Simulation summary

Crystal	Space group	System	Functional	Remark	Electron affinity [eV]
CdZn7Se8	F-43m	(210) surface, ending in Se (out of 3 Se) over Se, from the bulk band edges	r²SCAN	-	4.69
Ca2BN2F	Pnma	(100) surface, terminated by Ca over F, from the bulk band edges	r²SCAN	-	-0.26
Ca2NbMoO6	C2/m	(11-1) surface, ending in CaO over CaO, from the bulk band edges	HSE06	-	1.01
SrRh2O6	P-31m	(0001) surface, ending in half a plane of Sr over 3 O, from the bulk band edges	r²SCAN	-	3.40
SrSnSi3O9	P-6c2	(11-20) surface, terminated by SiO2 over O, from the bulk band edges	r²SCAN	-	3.65
hexagonal NdPO4	-	(10-10) surface, terminated by 2 O over 2 O and Nd2P2, from the bulk band edges	r²SCAN	4f levels left out	1.82
Be2TeSe	P-4m2	(100) surface, ending in BeTe over BeSe, from the bulk band edges	HSE06	-	3.35
MgZnS2	P3m1	(10-12) surface, terminated by half a layer of Mg over S, from the bulk band edges	HSE06	-	3.64
gamma-GdH3	-	(10-10) surface, terminated by GdH3 over H, from the bulk band edges	HSE06	-	2.32
Bi2PdO4	P4/ncc	(110) surface, terminated by half a layer of Bi over 2 O, from the bulk band edges	r²SCAN	-	2.67
HgGa4P4Se	R3m	(0001) surface, terminated by half a layer of Hg over Se, from the bulk band edges	HSE06	-	3.59
weberite-type La3TaO7	Cmcm	(001) surface, ending in 2 O over LaTa, from the bulk band edges	HSE06	-	1.44
CuZn2InSe4	I-42m	(110) surface, ending in CuInSe2 over Se, from the bulk band edges	HSE06	-	4.27
La2Ti4O11	C2/c	(100) surface, terminated by O over La, from the bulk band edges	r²SCAN	-	2.97
C10H12CdN4O4	P-1	(101) surface, terminated by H over H (out of CH), CN, C, C2ON2H3 (out of C2O2N2H4) and C, from the bulk band edges	HSE06	-	2.20
LiMgAsO4	Pnma	(010) surface, ending in half a plane of Li over O, from the bulk band edges	HSE06	-	2.47
Na3Ca2BiO6	Fddd	(103) surface, terminated by O over Na3Ca2BiO4, from the bulk band edges	r²SCAN	-	2.93
CH3NH3AsO2·H2O	P21	(001) surface, terminated by H over 2 H (out of 3 H) and C, from the bulk band edges	HSE06	-	-0.12
Bi2O2(TeO3)	Aem2	(100) surface, terminated by 2 O over Bi, from the bulk band edges	HSE06	-	2.86
Na4FeO4	P-1	(112) surface, ending in O (out of NaO) over Na, Na (out of NaO) and NaFe, from the bulk band edges	r²SCAN+U	-	3.35
Ca2ZrO4	Pbam	(010) surface, terminated by O over Ca, from the bulk band edges	HSE06	-	0.29
cubic FeS2	-	(111) surface, terminated by 3 S over S, from the bulk band edges	HSE06	-	5.20
BaCaV2O7	Pnma	(101) surface, terminated by 2 O over Ca, from the bulk band edges	HSE06	-	3.17
Cs2TcF6	P-3m1	(01-11) surface, terminated by 2 F over F, from the bulk band edges	r²SCAN	-	3.46